First-principles data

- Sc3FeC4 in Immm, #71: DFT (r2SCAN) 1D u_rms(Sc) at 0 K 0.039 Å, 1D u_rms(Fe) at 0 K 0.037 Å, 1D u_rms(C) at 0 K 0.054 Å
- CdZnSe2 in I-42d, #122: r2SCAN+SOC 900 K conductivity-to-relaxation-time ratio (undoped) 0.0017 ×10¹⁸ per Ω m s
- PuBr3-type DyCl3, at 300 K: r2SCAN+rVV10 median speed of heat-carrying phonons along the highest-κ direction 2.4 km s⁻¹, κ-weighted median phonon lifetime for transport along the most conductive direction 11 ps
- MoI3 in P63/mcm: r2SCAN+U+rVV10 1D u_rms(Mo) at 298 K 0.135 Å, 1D u_rms(I) at 298 K 0.157 Å
- Rh2O3(II)-type In2O3: DFT (r2SCAN) 1D u_rms(In) at 298 K 0.064 Å, 1D u_rms(O) at 298 K 0.074 Å
- K3VS4 in Pnma, #62, at 300 K: r2SCAN+rVV10 lattice thermal conductivity along the a axis 0.51 W/m-K, lattice thermal conductivity along the b axis 0.50 W/m-K, lattice thermal conductivity along the c axis 0.41 W/m-K
- Ba2TeSe in R-3m, #166, at 300 K: r2SCAN+rVV10 50% thermal conductivity accumulation frequency at 100 nm grain size 57 cm⁻¹, 90% thermal conductivity accumulation frequency at 100 nm grain size 93 cm⁻¹
- HoWO4Cl in C2/m: DFT (r2SCAN) upper limit of the phonon spectrum 1014 cm⁻¹, highest longitudinal-optic mode frequency at the Brillouin zone centre 1009 cm⁻¹, mean vibrational frequency 331 cm⁻¹, equivalent Debye temperature for the first phonon frequency moment 635 K, width of the widest forbidden frequency range between phonon bands 378 cm⁻¹, ZPE 61.6 meV atom⁻¹
- Ba2YGaTe5 in Cmc21, electrons: HSE06+SOC Seebeck coefficient α for a doping density of 1e+18/cm³ at 300 K -359 μV/K, Seebeck coefficient α for a doping density of 1e+19/cm³ at 300 K -180 μV/K, Seebeck coefficient α for a doping density of 1e+20/cm³ at 300 K -65 μV/K
- Ba3SrS4 in Cmmm, electrons: HSE06+SOC Seebeck coefficient α for a doping density of 1e+18/cm³ at 600 K -590 μV/K, Seebeck coefficient α for a doping density of 1e+19/cm³ at 600 K -392 μV/K, Seebeck coefficient α for a doping density of 1e+20/cm³ at 600 K -203 μV/K, Seebeck coefficient α for a doping density of 1e+21/cm³ at 600 K -64 μV/K
- Ba2Cu2GaF12 in P-1, #2: DFT (r2SCAN) (remark: without LO-TO splitting) highest Γ-point phonon frequency 569 cm⁻¹
- alpha-SrSiO3 in C2/c: DFT (r2SCAN) orientation-averaged linear expansion coefficient α(300 K) 10.5 ppm/°C, mean coefficient of linear thermal expansion from 300 to 1000 K 11.7 ppm/°C, direction-averaged linear thermal expansivity at 300 K from a full quasi-harmonic calculation 11.1 ppm/°C, mean Gruneisen coefficient γ(300 K) 1.23, thermal pressure coefficient at 300 K 2.4 MPa/K, ΔV_ZP/V_static 0.72 % of volume
- CaGa2P2 in P63/mmc, #194: DFT (r2SCAN) average on-site force constant of Ca 81 N/m, average on-site force constant of Ga 139 N/m, average on-site force constant of P 147 N/m
- SrPt(PO4)2 in C2/m, #12: DFT (r2SCAN) vibrational frequency with the highest IR intensity 891 cm⁻¹, intensity of the strongest IR band 3388 km/mol, total infrared absorption intensity 9878 km/mol, wavenumber of the highest-lying longitudinal polar phonon 1192 cm⁻¹
- NiAs-type CoSb: DFT (r2SCAN) 1D u_rms(Co) at 0 K 0.041 Å, 1D u_rms(Sb) at 0 K 0.034 Å
- ZrTi2Pt4Sb4 in I-42m, #121: DFT (r2SCAN) vibrational frequency with the highest IR intensity 223 cm⁻¹, intensity of the strongest IR band 679 km/mol, total infrared absorption intensity 1910 km/mol, wavenumber of the highest-lying longitudinal polar phonon 265 cm⁻¹
- Cs2Hg3I8 in Cm, #8: r2SCAN+rVV10 and r2SCAN elastic tensor component C11 20.6 GPa, elastic tensor component C12 8.2 GPa, elastic tensor component C13 5.0 GPa, elastic tensor component C22 18.9 GPa, elastic tensor component C23 5.2 GPa, elastic tensor component C33 15.8 GPa
- YIrSi in Pnma, Ir 4f7/2 core level: hybrid DFT (HSE06) E_B referred to the Fermi level 59.56 eV
- Zn2TiON2 in Cmc21, #36: DFT (r2SCAN) (remark: signs depend on the cell's orientation) lattice contribution to the linear electro-optic coefficient r33 -1.66 pm/V, lattice contribution to the linear electro-optic coefficient r51 0.67 pm/V, lattice contribution to the linear electro-optic coefficient r13 0.48 pm/V, lattice contribution to the linear electro-optic coefficient r42 0.82 pm/V, lattice contribution to the linear electro-optic coefficient r23 0.28 pm/V
- CuGaSeS in I212121, #24: DFT (r2SCAN) 1D u_rms(Cu) at 0 K 0.052 Å, 1D u_rms(Ga) at 0 K 0.043 Å, 1D u_rms(Se) at 0 K 0.041 Å, 1D u_rms(S) at 0 K 0.049 Å
- anhydrite III (CaSO4) in P6222, #180: DFT (r2SCAN) maximum squared thickness-shear coupling factor 0.0 %, largest thin-film piezoelectric coefficient e_31,f 0.03 C m⁻², maximum piezoelectric energy-harvesting figure of merit (FOM) 0.02 GPa
- demicheleite-(Cl) (BiSCl) in Pnma, #62: r2SCAN+rVV10 upper limit of the phonon spectrum 310 cm⁻¹, highest longitudinal-optic mode frequency at the Brillouin zone centre 310 cm⁻¹, mean vibrational frequency 153 cm⁻¹, equivalent Debye temperature for the first phonon frequency moment 293 K, width of the widest forbidden frequency range between phonon bands 21 cm⁻¹, ZPE 28.4 meV atom⁻¹
- Sr3Cu2Fe2O5Se2 in I4/mmm: DFT (r2SCAN) average on-site force constant of Sr 101 N/m, average on-site force constant of Cu 40 N/m, average on-site force constant of Fe 246 N/m, average on-site force constant of O 150 N/m, average on-site force constant of Se 111 N/m
- MgHgTe2 in P-4m2: r2SCAN+rVV10 and r2SCAN maximum squared thickness-shear coupling factor 0.7 %, largest thin-film piezoelectric coefficient e_31,f 0.16 C m⁻², maximum piezoelectric energy-harvesting figure of merit (FOM) 0.25 GPa